- ordered Mg0.75Cd0.25Te (space group P-43m): r2SCAN ρ 4.230 g/cm^3, mean nearest-neighbor separation 2.804 angstrom, lattice parameter a 6.488 angstrom, average distance between Cd and its 4 nearest neighbours 2.843 angstrom, average distance between Mg and its 4 nearest neighbours 2.799 angstrom
- rubidium tantalum chloride Rb2TaCl6 (space group Fm-3m): PBEsol (remark: without LO-TO splitting) highest phonon wavenumber at q = 0 (without LO–TO splitting) 342 cm-1
- Ge2S3Se (space group Pm), +2% biaxial strain in the (100) plane: r2SCAN+rVV10 strain energy 9.525 meV/atom, average in-plane normal stress (+ tensile, − compressive) 3.561 GPa
- intermetallic Ag2In (space group Immm): HSE06 ΔE_f -0.1 eV/atom
- bismuth oxide BiO2 (space group C2/c), -2.4% uniaxial strain along [100]: vdW-DF3-opt2 strain energy 3.729 meV/atom, uniaxial stress σ (positive in tension) -3.313 GPa
- intermetallic Sr3In (space group P4/mmm): PBEsol V/N 42 Å³ per atom
- intermetallic Zr8Pt2AgAu (space group I4/mmm), -0.8% biaxial strain in the (100) plane: PBEsol DOS within ~0.4 eV of E_F 0.652 states/eV per atom, strain energy 1.383 meV/atom, average in-plane normal stress (+ tensile, − compressive) -1.407 GPa
- beta-ErH2 (space group Fm-3m), +1% biaxial strain in the (110) plane: LDA+U calculated bandgap 0.0 eV
- CoNiF2Br2 (space group Pm): HSE06 largest atomic spin magnetic moment 2.669 μ_B
- Pd5Cu (space group P4/mmm): EAM (force field) (remark: without LO-TO splitting) highest phonon wavenumber at q = 0 (without LO–TO splitting) 224 cm-1
- intermetallic CaYAu2Ga4 (space group Amm2): rMS-RPBEl DOS within ~0.2 eV of E_F 0.235 states/eV per atom
- MgCd5S2Te4 (space group P3m1), at 6 GPa: HSE06 calculated minimum vertical band gap 1.133 eV